DFT results

Calculations on Ni substituting for Bi (site 2 of 2) in GeBi4Te7 (space group P-3m1) (1 in 12) with rVV10 (remark: doubtful: the moment doesn't fit the electron count, so bands are partly filled on this k-mesh) yield a calculated gap between filled and empty levels of 0.000 eV.
Calculations on antimony replacing lead in triclinic Ti₃Pb₂O₈ (space group P1̄) (1 in 4) with M06-SX yield a calculated gap between filled and empty levels of 1.936 eV, a net spin moment of the cell of 1 μB and a largest spin moment on one atom of 0.812 μB.
Calculations on Cl substituting for Se in stannite Cu2CdGeSe4 (space group I-42m) (1 in 16) with HISS yield a calculated gap between filled and empty levels of 0.793 eV, a net spin moment of the cell of 1 μB and a largest spin moment on one atom of 0.221 μB.
Calculations on vanadium replacing zinc in orthorhombic ZnSiO₃ (space group Ibam) (1 in 8) with DD-PBE0 yield a calculated gap between filled and empty levels of 3.826 eV, a net spin moment of the cell of 3 μB and a largest spin moment on one atom of 2.304 μB.